Calculated properties

r²SCAN shifted to the HSE06 gap gives tetragonal Na₂CaSbH (P4/mmm) a n∞ of 2.63, an electronic part of the relative permittivity (εel) of 6.94, a refractive index at 589 nm of 3.44, a long-wavelength birefringence of 0.271, a birefringence (λ = 589 nm) of 0.993 and a photon energy hν at the 1 per micron onset of direct absorption of 2.13 eV.
r2SCAN meta-GGA gives rhombohedral Bi₆UO₁₂ (R3̄) a shortest U–O bond length of 2.08 Å and a shortest Bi–O bond length of 2.15 Å.
HSE06 hybrid DFT gives perovskite LiNiH₃ a calculated bandgap of 0.00 eV.
r2SCAN meta-GGA gives tetragonal Ti₄MnSb₂ (I4/mcm) an electric field gradient Vzz at Ti of 1.65 ×10²¹ V/m², a Ti quadrupolar asymmetry parameter ηQ of 0.02, an absolute value of the nuclear quadrupole coupling constant of titanium of 9.87 MHz, a highest Ti NQR frequency of 2.11 MHz, an electric field gradient Vzz at Mn of -1.50 ×10²¹ V/m² and a Mn quadrupolar asymmetry parameter ηQ of 0.00.
r²SCAN+SOC predicts that tetragonal Ni₁₅RhAl₄ (P4/mmm) has a magnetic anisotropy constant K of -0.15 MJ/m³, a MAE of -0.035 meV per magnetic atom and a spin-only saturation magnetization μ₀M_s of 0.37 T.
r2SCAN meta-GGA gives tetragonal LaRh₂GeP (P4/nmm) (remark: metallic, and in good metals electrons carry most of the heat) a B/G ratio of 2.67, a longitudinal wave speed cL of 5.24 km s⁻¹, a transverse elastic wave velocity vt of 2.62 km s⁻¹, a Debye-averaged speed of sound of 2.94 km s⁻¹, a Debye temperature TD of 336 K and a theoretical minimum κL of 0.86 W/m·K.
r²SCAN+rVV10 predicts that monoclinic Rb₃Pm₂HoSe₆ (C2/m) has an energy separation between the two highest valence bands of 0.00 eV.
r2SCAN meta-GGA predicts that orthorhombic SrNi₅B₂ (Immm) has an average volume per atom of 11.7 Å³ per atom.